First-principles data

- bond scission of adsorbed CHCOH that gives CCOH* and H* on iridium (100): r2SCAN+rVV10//rev-vdW-DF2 (remark: the same calculation in rev-vdW-DF2 missed its lab check) forward activation barrier from the adsorbed reactant 1.11 eV, energy of the activated complex relative to the reactant in the gas phase -3.65 eV
- clean m-HfO2(001), C atom (bonded to 3 H and N; C-N 1.50 Å; one of 2 alike) of intact adsorbed SiMe2(NMe2)2, coverage 0.95 per nm²: HSE06 ΔSCF on r2SCAN+rVV10 geometries (remark: its lab check passed, but had no case like this; the surface is metastable, as it has a lower form; a bond of the surface opens) C 1s binding energy (referenced to the vacuum level of the adsorbate-free surface, calibrated to one measured line) 291.31 eV
- beta-Si3N4 (space group P63/m), (C(Si)–Mg(Si)) defect complex, charge -1, spin 1/2, about C1 symmetry, nucleus: Si with 4 N at 1.70 to 1.74 Å, 1.7 Å from the atom with the most spin: DFT-HSE06 (remark: the isotropic part lacks core polarization) eigenvalue of A(²⁹Si) closest to zero 26.8 MHz, intermediate-magnitude principal value of the ²⁹Si hyperfine tensor 28.4 MHz, ²⁹Si principal hyperfine coupling constant of largest magnitude 29.9 MHz
- amorphous InGaZnO4 of low density (5.24 g/cm³), O atom (bonded to 2 Ga and 1 Zn; 2.86 Å from the defect) at an O vacancy with one H 2.4 Å away (charge -1; as H on metal; the missing O was bonded to 1 Ga and 2 Zn; the metals nearest to the vacant site are Zn at 1.5 Å, Ga at 1.6 Å, Zn at 1.6 Å, Zn at 3.5 Å and Ga at 3.6 Å): DFT-r2SCAN (remark: not checked against measurements; a learned potential made the glass; metals trap two of the electrons, and in HSE06 such forms are almost never as stable as charge +1; without the cell's charged background, about 0.2 eV higher per unit of positive charge; with the core hole its sign may differ) O 1s XPS binding energy shift (initial-state approximation) referenced to the mean of all O sites in the defect-free film -0.64 eV, change in the atom's initial-state O 1s binding energy on introducing the defect -0.09 eV
- Mg substituting for Al at the Σ3 (111)[1-10] symmetric tilt grain boundary in CsCl-type RuAl, 6.49 solute atoms per nm²: PBEsol + Landauer transport (remark: the same calculation in r2SCAN missed its lab check on pure metals' clean boundaries; may not be converged) increase in resistance-area product over the clean boundary -0.42 fΩ m², specific resistance (resistance × area) 1.08 fΩ m², mean electron reflectivity 60.0 %, Landauer G/A 0.5549 ×10¹⁵ S/m²
- V_O in a-In-Sb-O (In:Sb = 5:1), Fermi level at the conduction band minimum, against ½O2: HISS (remark: a learned potential made the glass; not checked against measurements) σ(E_f) over sites, q = +2 0.70 eV
- reaction Al(CH3CH(CH2)CH3)(iPr-amd)* → Al(CH3CH(CH2)CH3)* + iPr-amd* on Al-terminated NiAl(100), iPr-amd: N,N'-diisopropylacetamidinate: rev-vdW-DF2 (remark: DFT didn't follow the whole path) length of the breaking Al-N bond in the transition state 3.12 Å, TS imaginary mode frequency with a frozen slab (absolute value) 60 cm-1, ZPE correction to Ea,fwd -0.05 eV
- Si0.5Ge0.5(100)-(2×1) with one Cl per dimer atom, etch step (*Ge)(*Si)SiCl2 + Cl(g) → (*Ge)SiCl3 + *Si• (Cl• breaking the Si-Si back bond; once the site has reacted with 1 Cl2), 1.22 nm² cell: HSE06-D3(BJ)//r2SCAN+rVV10 (remark: not checked against measurements; includes the strain of a crowded layer; one random arrangement of the alloy; the path was followed in a higher electronic state; without the halogen atom's spin-orbit coupling) ΔE_rxn (separated reactants → product) -2.52 eV
- a free-standing (110) film of 6 cation layers cut from rutile (P42/mnm) SnO2, 2×1 cell, bare, doped with 1 Ge for Sn per 43 Å² cell, dopants in the outermost cation layer: r2SCAN on r2SCAN+rVV10 geometries (remark: the same calculation in r2SCAN+rVV10 missed its lab check) segregation energy per Ge atom from the film center, negative if favored -0.158 eV per Ge
- HN(CH3)2 adsorbed on Al-terminated D023-ZrAl3(110): optB88-vdW//rev-vdW-DF2 (remark: the same calculation in rev-vdW-DF2 missed its lab check on binding energies) harmonic free energy of adsorption at 10 Pa and 200 °C 0.00 eV, harmonic free energy of adsorption at 10 Pa and 300 °C 0.25 eV, harmonic free energy of adsorption at 10 Pa and 400 °C 0.50 eV
- surface-fluorinated monoclinic HfO2(-111) (F coverage: 18.3 atoms/nm²), reaction Hf(acac)2* + 2 F* → Hf vacancy + HfF2(acac)2(g) at a top Hf atom (originally bonded to 6 F; already out on the surface, 6.3 Å from its lattice site), in a rebuilt form of the surface, 1.31 nm² cell: ωB97M-V//r2SCAN+rVV10 (remark: not checked against measurements; the surface has many rebuilt forms, and lower ones may exist; the surface is metastable, as it has a lower form) desorption energy of the volatile etch product 3.81 eV
- amorphous In-Zn mixed oxide with a molar In-to-Zn ratio of 1:2, In atom (bonded to 6 O; 3.30 Å from the defect) at an O vacancy holding two H (charge +2; as one H on metal and a hydroxyl; the missing O was bonded to 2 In and 2 Zn; nearest metals Zn at 1.9 Å, In at 2.4 Å, Zn at 2.7 Å, In at 2.7 Å and Zn at 3.1 Å): DFT-r2SCAN (remark: such values missed their lab check, which had only other elements; a learned potential made the glass) ¹¹⁵In quadrupolar coupling constant C_Q 175 MHz, ηQ 0.78